Q: What does r2SCAN on HSE06 geometries give for V_Ga–O_N in α-GaN (charge +1, spin 3/2, about Cs symmetry, nucleus: Ga with 4 N at 1.93 to 1.94 Å, 1.93 Å from the atom with the most spin, mean of 2 alike, the lower in isotropic coupling's size of 2 such) (remark: a state with opposed spins is lower; the ground state is unsure; the isotropic part lacks core polarization; in a test radical the isotropic part was over 25% off the all-electron value)?
A: The isotropic hyperfine parameter a(⁶⁹Ga) is -37.0 MHz and the b(⁶⁹Ga) (axial hf term, A∥ = a + 2b) is -0.33 MHz.

Q: What does PBEsol on HSE06 geometries give for interstitial O in beta-Ga2O3 (C2/m) (charge +1, spin 1/2, about C1 symmetry, nucleus: Ga with 6 O at 1.92 to 2.06 Å, 2.94 Å from the atom with the most spin) (remark: the isotropic part lacks core polarization)?
A: The isotropic hyperfine parameter a(⁶⁹Ga) is -22.9 MHz and the b(⁶⁹Ga) (axial hf term, A∥ = a + 2b) is 0.11 MHz.